| Crystal | Symmetry | Case | Theory | Remark | Result |
|---|---|---|---|---|---|
| monoclinic Nb3WO8 | #12 | (001) biaxial strain, ε∥ = -2.25%, ε⊥ = 0 | r2SCAN+D3(BJ)-ATM | - | density of states within about 0.4 eV of the Fermi level 0.396 states/eV per atom |
| hexagonal CuSn | #191 | - | RPBE | - | density of states within about 0.2 eV of the Fermi level 0.430 states/eV per atom |
| LaYO3 | P3m1 | - | MACE-MPA-0 (machine-learned potential) | - | volume 15.2 Å³/atom |
| Ni8CO | P4/mmm | spins ferromagnetic | DFT (PBEsol) | - | density of states within about 0.2 eV of the Fermi level 1.341 states/eV per atom; spin polarisation near the Fermi level -41.39 %; largest spin moment on one atom 0.642 μB |
| V3PbC | Pm-3m | - | DFT (PBE) | - | energy of formation 0.02 eV/atom |
| SnGeO4 | Pnc2 | - | HSE03 | - | calculated smallest direct gap 2.478 eV |
| CrTaO4 | Cmmm | - | PET-OMat-S (machine-learned potential) | without LO-TO splitting | top optical phonon 791 cm-1 |
| wurtzite GaN | P63mc | +2.4% biaxial strain in the (11-20) plane | DFT (PBEsol) | - | energy relative to the unstrained cell 15.49 meV/atom; mean in-plane stress, positive in tension 8.913 GPa |
| orthorhombic AgSbS2 (silver antimony sulfide) | #47 | +1.6% equibiaxial strain in (001) | DFT (PBE) | - | density of states within about 0.2 eV of the Fermi level 0.549 states/eV per atom; mean Fermi velocity 5.175 10⁵ m/s |
| monoclinic ordered Sc0.875In0.125N | #10 | -3% equibiaxial strain in (001) | PET-OMat-S+D3(BJ) (machine-learned potential) | - | volume 10.9 Å³/atom |
| cubic ordered AlSb0.25As0.75 | #215 | +0.75% equibiaxial strain in (001) | MACE-MPA-0+D3(BJ) (machine-learned potential) | - | energy relative to the unstrained cell 0.718 meV/atom; mean in-plane stress, positive in tension 0.633 GPa |
| AlGe2TaO6 | Fm-3m | - | AM05 | doubtful | hole mass (harmonic mean over directions) 0.423 m_e |
| trigonal Pb3SSeTe | #156 | - | DFT-LDA | - | volume 28.0 Å³/atom |
| trigonal WGeSi2O8 | #143 | - | r2SCAN meta-GGA | - | energy of formation -2.14 eV/atom |
| HfTiN2 | C2/m | - | r2SCAN meta-GGA | - | lattice constant a 5.380 Å; lattice constant b 9.336 Å; lattice constant c 5.380 Å; density 9.945 g/cm³; mean distance to the nearest neighbour 2.177 Å; β of the conventional cell 109.4 ° |
| Ge4Si3C | P3m1 | - | MS2 | - | volume 19.0 Å³/atom |
| rhombohedral CdNiS2 | #160 | - | DFT (PBE) | - | volume 20.8 Å³/atom |
| SnO (tin monoxide) | - | 2D slab | DFT (PBE) | - | calculated smallest direct gap 3.064 eV |
| tetragonal SrAl4 | #139 | under uniaxial strain of +3% in the [001] direction, other dimensions fixed | DFT (PBE) | - | calculated band gap 0.00 eV |
| trigonal InAl2P2Sb | #156 | at the lattice parameters of InAl2P2As | DFT (PBE) | - | calculated smallest direct gap 0.688 eV |
| Mg3Al2S6 | R3 | - | r2SCAN meta-GGA | - | hole mass (harmonic mean over directions) 2.116 m_e |
| rhombohedral W2Rh2C | #166 | - | PET-OMAD-S (machine-learned potential) | - | shear modulus (Hill average) 125.4 GPa; Young's modulus (Hill average) 328.2 GPa; elastic constant C11 462.1 GPa; elastic constant C12 189.1 GPa; elastic constant C13 186.7 GPa; elastic constant C33 528.0 GPa |
| monoclinic ordered Sc0.25Ga0.75N | #6 | - | PET-OMat-S (machine-learned potential) | - | energy of formation -0.77 eV/atom |
| trigonal Mo2V2S7Te | #156 | -1% equibiaxial strain in (0001) | PBE+D3(BJ) | - | strain normal to the (0001) plane 0.331 % |